With r2SCAN+rVV10, we obtain for Cu2ZrIn [Fm-3m] a formation energy from the elements of -0.29 eV/atom.
Calculations on Bi₂Pb₃Pd [#129] with optB86b-vdW yield a formation energy from the elements of -0.10 eV/atom.
Calculations on Au₃AgRb₃ [#44] with r2SCAN+rVV10 yield a formation energy from the elements of -0.17 eV/atom.
Calculations on Al₂RuZr₆ [#189] with DFT (r2SCAN) yield a formation energy from the elements of -0.40 eV/atom.
With r2SCAN+rVV10, we obtain for BeTe [P63mc] a formation energy from the elements of -0.46 eV/atom.
With r2SCAN+U+rVV10, we obtain for CoNi₂CsO₆ [#162] a formation energy from the elements of -1.14 eV/atom.
With r2SCANh, we obtain for SnZnS₂ [#186] a formation energy from the elements of -0.64 eV/atom.
With DFT (r2SCAN), we obtain for CeCmO₄ [#123] a formation energy from the elements of -3.36 eV/atom.
Calculations on RaSiO3 [P-1] with DFT (r2SCAN) yield a formation energy from the elements of -3.14 eV/atom.
Calculations on AlBiBa₂Se₅ [#62] with DFT (r2SCAN) yield a formation energy from the elements of -1.55 eV/atom.
With HSE06+D3, we obtain for MgGeS₂ [#164] a formation energy from the elements of -0.93 eV/atom.
Calculations on ZnCu₃Mg₂ [#194] with DFT (PBEsol) yield a formation energy from the elements of -0.17 eV/atom.
With DFT (r2SCAN), we obtain for Mn₂Pb₇Si₆O₂₁ [#148] a formation energy from the elements of -2.26 eV/atom.
As measured, CaO (rock-salt, Fm-3m) has a formation enthalpy of -151.9 kcal/mol (298 K). With hybrid DFT (HSE06), we obtain for calcia [#194] a formation energy from the elements of -2.91 eV/atom.
With r2SCAN+rVV10, we obtain for Cd2BiSb [P212121] a formation energy from the elements of -0.02 eV/atom.
Calculations on GaScO₃ [#148] with r2SCANh yield a formation energy from the elements of -2.95 eV/atom.
With DFT (r2SCAN), we obtain for NbTa₂MnS₆ [#2] a formation energy from the elements of -1.19 eV/atom.
With r2SCAN+rVV10, we obtain for InZnSbTe [#9] a formation energy from the elements of -0.32 eV/atom.
With DFT (r2SCAN), we obtain for Sr4HfN4 [P-1] a formation energy from the elements of -1.16 eV/atom.
Measurements on Sc2O3 (Ia-3) find a formation enthalpy of -1908 kJ/mol. With DFT (r2SCAN), we obtain for cubic Sc2O3 [Ia-3] a formation energy from the elements of -3.86 eV/atom.
Calculations on BiIn₂As₂ [#187] with r2SCAN+rVV10 yield a formation energy from the elements of -0.04 eV/atom.
Calculations on Th₂SiH₂S [#187] with DFT (r2SCAN) yield a formation energy from the elements of -1.11 eV/atom.
With DFT (r2SCAN), we obtain for V₂ThSrO₈ [#7] a formation energy from the elements of -3.21 eV/atom.
With DFT (r2SCAN), we obtain for RbAgCuTaTe4 [Ama2] a formation energy from the elements of -0.55 eV/atom.
With DFT (r2SCAN), we obtain for NaKHCl [#160] a formation energy from the elements of -1.18 eV/atom.
Calculations on CeTa3S6 [P6322] with DFT (r2SCAN) yield a formation energy from the elements of -1.58 eV/atom.
With r2SCAN+U, we obtain for W₄Mg₃Cs₂O₁₆ [#122] a formation energy from the elements of -2.45 eV/atom.
With r2SCAN+rVV10, we obtain for Pb₆Tl₂ThCa₃ [#164] a formation energy from the elements of -0.34 eV/atom.
Calculations on GeSe₂S₈O₁₈F₆ [#2] with r2SCAN+D4 yield a formation energy from the elements of -1.35 eV/atom.
Calculations on WNb₂SnO₈ [#38] with DFT (r2SCAN) yield a formation energy from the elements of -2.31 eV/atom.
Calculations on In₃AgCs₂Te₆ [#15] with DFT (r2SCAN) yield a formation energy from the elements of -0.76 eV/atom.
With DFT (r2SCAN), we obtain for Th₄CaP₅ [#87] a formation energy from the elements of -1.70 eV/atom.